DFT results

With RPBE ΔSCF on r2SCAN+rVV10 geometries, we obtain for a C atom (in C3NiO3; bonded to O and Ni) of the adsorbed product of the step Ni(CO)4 → Ni(CO)3* + CO* on uncovered (110) face of tungsten (at a coverage of 0.88/nm²) (remark: not checked against measurements; the product may have lower forms) a C 1s CLS with the bare substrate's work function added, vs. gaseous Ni(CO)$_4$ (C site bonded to O and Ni) of -3.19 eV.
Calculations on a C atom (in a molecule with no bond to the surface; bonded to 3 H and N; one of 8 alike) of intact adsorbed Zr(NMe2)4 on α-cristobalite SiO$_2$ (101) with silanol number α$_{OH}$ = 4.9 nm⁻² (single silanols) (at a coverage of 0.61/nm²) with HSE06 ΔSCF on r2SCAN+rVV10 geometries (remark: not checked against measurements; at best metastable, as a reacted form is lower) yield a ΔBE C 1s vs. isolated Zr(NMe2)4 molecule (C bonded to 3 H and N, 8-atom average) of 0.40 eV.
With HSE06 ΔSCF on r2SCAN+rVV10 geometries, we obtain for a C atom (in C6H18HfN3; bonded to 3 H and N; C-N 1.48 Å; one of 5 alike) of the adsorbed product of the step Hf(NMe2)4 → Hf(NMe2)3* + NMe2* on clean (10-10)-oriented AlN surface (at a coverage of 1.08/nm²) (remark: not checked against measurements; the product may have lower forms) a C 1s CLS referenced to C bonded to 3 H and N in free Hf(NMe2)4, average of 8 like atoms of -0.09 eV.
Calculations on a C atom (in C4F3; bonded to 2 C and F) of reacted hexafluorobutadiene (split into 3 × F (on La) and C4F3 (on La and O)) on clean hexagonal La$_2$O$_3$(0001) (at a coverage of 0.83/nm²) with PBEsol ΔSCF on r2SCAN+rVV10 geometries (remark: not checked against measurements; other products may be lower; a little less sure, as it converged slowly) yield a ΔE$_B$(C 1s) relative to C(2 C, F) in gaseous C$_4$F$_6$ of -1.86 eV.
Calculations on a C atom (in C4H12N2Sn; bonded to 3 H and N; one of 4 alike) of the adsorbed product of the step O-H* + O-Sn(NMe2)3* → (O)2Sn(NMe2)2* + HNMe2 (earlier: Sn(NMe2)4 binds at O-H and loses NMe2 as HNMe2) on hydroxylated monoclinic HfO2(-111), with 2.3 terminal OH and 2.3 bridging OH per nm² (coverage 0.76 per nm²) with PBEsol ΔSCF on r2SCAN+rVV10 geometries (remark: not checked against measurements; the product may have lower forms) yield a C 1s binding energy shift with respect to C bound to 3 H and one N in gas-phase TDMASn of -0.45 eV.
Calculations on a C atom (bonded to 2 H, N and C; one of 4 alike) of intact adsorbed Zr(NEtMe)4 on uncovered (111) face of copper (at a coverage of 0.67/nm²) with r2SCAN ΔSCF on r2SCAN+rVV10 geometries (remark: not checked against measurements) yield a core-level C 1s binding-energy shift (relative to C bonded to 2 H, N and C in gaseous Zr(NEtMe)4, after adding the adsorbate-free surface's work function) of -0.34 eV, an initial-state part of the C 1s shift (relative to C bonded to 2 H, N and C in gaseous Zr(NEtMe)4, after adding the adsorbate-free surface's work function) of 1.45 eV and a final-state (screening) part of the C 1s shift (relative to C bonded to 2 H, N and C in gaseous Zr(NEtMe)4, after adding the adsorbate-free surface's work function) of -1.79 eV.
Calculations on a C atom (in C8H13Pt; bonded to H and 2 C, and to 3 Mo of the surface; one of 2 alike) of the adsorbed product of the step Pt(MeCp)Me3 → Pt(MeCp)Me2* + Me* on uncovered (110) face of molybdenum (at a coverage of 0.89/nm²) with r2SCAN ΔSCF on r2SCAN+rVV10 geometries (remark: not checked against measurements; the product may have lower forms) yield a core-level C 1s binding-energy shift (relative to C bonded to H, 2 C and Pt in gaseous Pt(MeCp)Me3, C-C 1.43 Å, C-Pt 2.33 Å, after adding the adsorbate-free surface's work function) of -1.07 eV, an initial-state part of the C 1s shift (relative to C bonded to H, 2 C and Pt in gaseous Pt(MeCp)Me3, C-C 1.43 Å, C-Pt 2.33 Å, after adding the adsorbate-free surface's work function) of 1.46 eV and a final-state (screening) part of the C 1s shift (relative to C bonded to H, 2 C and Pt in gaseous Pt(MeCp)Me3, C-C 1.43 Å, C-Pt 2.33 Å, after adding the adsorbate-free surface's work function) of -2.53 eV.
With HSE06 ΔSCF on r2SCAN+rVV10 geometries, we obtain for a C atom (in C9H24HfN3; bonded to 2 H, N and C; one of 3 alike) of the adsorbed product of the step O-H* + Hf(NEtMe)4 → O-Hf(NEtMe)3* + HNEtMe on hydroxylated wurtzite ZnO(10-10) (OH_t 3.0 nm⁻², OH_br 3.0 nm⁻², H$_2$O 3.0 nm⁻²) (at a coverage of 0.75/nm²) (remark: not checked against measurements; the product may have lower forms) a C 1s binding energy shift relative to C bonded to 2 H, N and C in gas-phase Hf(NEtMe)4 of -0.70 eV.